rutile TiO2, vacancy-aluminum pair (VO–AlTi), charge 0, spin 1/2, about C1 symmetry, nucleus: Ti with 6 O at 1.99 to 2.08 Å, with the most spin; DD-PBE0 on HSE06 geometries (remark: hardly checked against measurements for such a metal; the orbital term is left out, and may be large); ⁴⁷Ti anisotropic hyperfine coupling b (A∥ = a + 2b) 11.1 MHz
hydroxylated α-cristobalite SiO2(101) with 4.9 single silanols per nm², reaction O-AlEt2* → O-Al(CH2CH2)* + C2H6 (hydrogen transfer between ligands; following O-H* + AlEt3 → O-AlEt2* + C2H6; the grafted Al is bonded to one O and one OH of the surface), 1.63 nm² surface cell; ωB97M-V//r2SCAN+rVV10 (remark: not checked against measurements; a lower path may exist); activation energy 3.26 eV; reverse reaction barrier relative to the adsorbed product state 1.61 eV
gas-phase dissociative electron attachment e⁻ + InCl(NMe2)2 → InCl(NMe2)⁻ + NMe2; r2SCAN-D4//ωB97X-D3(BJ) (remark: not checked against measurements); thermodynamic threshold energy at 0 K -0.57 eV
Ir thermal ALD on Ir(211) with CpIr(cod) as precursor and H2O as co-reactant, doses: 10 Pa for 2 s then 100 Pa for 10 s, with 5 s purges, cod: 1,5-cyclooctadiene; a mean-field microkinetic model on RPBE//rev-vdW-DF2 (worse than guessing on published processes) (remark: this model missed its lab check; every site acts as a step edge in the model; the model has no sink for the precursor's carbon, so any that stays limits growth; no growth of Ir; that may be false, as this functional puts deposition too far uphill); net Ir growth per cycle at 200 °C 0.00 atoms/nm²; net Ir growth per cycle at 300 °C 0.036 atoms/nm²; net Ir growth per cycle at 400 °C 0.069 atoms/nm²
the aqueous reaction Si(NH2)(OSiH3)2(NHSiH3) + H3PO4 → SiH3(NH2) + Si(NH2)(OSiH3)2(OP(O)(OH)2), undissociated molecules at 1 mol/L in pure water, no explicit solvent; ωB97M-V/SMD//B3LYP-D4 (remark: checked against only a few measurements); ΔG_rxn at 25 °C -38.9 kJ/mol; reaction electronic energy -52.3 kJ/mol
N_O defect in a-In-Ga-Zn-O with a cation ratio of In:Ga:Zn = 2:2:1, site average; HISS (remark: a learned potential made the glass; not checked against measurements, and a related check on crystals missed); (-1/+1) defect level below the bottom of the conduction band 1.25 eV; (-1/+1) defect level above the top of the valence band 2.17 eV
gas-phase reaction AlMe3(thf) → AlMe3 + THF, thf: tetrahydrofuran; PBE0-D3(BJ); Al-L bond length in the reactant (L = leaving ligand, bound through O) 1.991 Å; total Wiberg-Mayer bond index to the leaving ligand 0.34; compliance-based force constant of the bond that breaks 94 N/m; Bader fragment charge of the leaving ligand before dissociation 0.00 e; electronic dissociation energy to unrelaxed fragments 119 kJ/mol
hexagonal Co (P63/mmc), substitutional Zn on the Co site at a prismatic ⟨a⟩ edge dislocation, b = 1/3⟨11-20⟩, ξ ∥ [0001], gliding on (1-100), periodic images of the defect 8.2 Å apart along the line; RPBE (remark: the same calculation in r2SCAN missed its lab check in other metals); defect–dislocation binding energy, positive for attraction 0.51 eV
amorphous Si3N4 with 4.3 NH2 and 4.3 NH per nm², reaction N-H* + Mo(NtBu)2(NMe2)2 → N-Mo(NtBu)2(NMe2)* + HNMe2 (Mo(NtBu)2(NMe2)2 = bis(tert-butylimido)bis(dimethylamido)molybdenum), 2.33 nm² cell, gas at 10 Pa; transition-state theory on optB88-vdW//r2SCAN+rVV10 (remark: r2SCAN+rVV10 missed its lab check on sticking probabilities; its edge-sharing tetrahedra may be unusually reactive; one patch of a glass that a learned potential made; the slab has a lower form); Ea(from adsorbed state, 250 °C) in the Arrhenius rate law 0.67 eV; log10 of the rate constant from the adsorbed state in s⁻¹ at 250 °C 3.5; log10 of the reverse rate constant in s⁻¹ at 250 °C 11.5; base-10 logarithm of the reactive sticking coefficient, 250 °C -4.0
α-GeSe (Pnma), Zr on Ge's site; DD-RSH-CAM (remark: a further charge may be stable); highest stable charge q 2 e; lowest stable charge state 0.00 e
a-InZnO (In:Zn = 1:3), O atom (bonded to 2 In and 2 Zn at 1.93 to 2.22 Å), quenched structure 3, no defects; r2SCAN with semicore states (remark: such values missed their lab check; a learned potential made the glass; the sign means little, as η is near 1); C_Q(¹⁷O) 2.47 MHz
hexagonal Al5W (P6322), tungsten on the aluminum site (WAl), Al site, Wyckoff position 2d; PBEsol + dilute-defect thermodynamics (remark: not checked against measurements); E_f,eff (low T, stoichiometric composition) 1.65 eV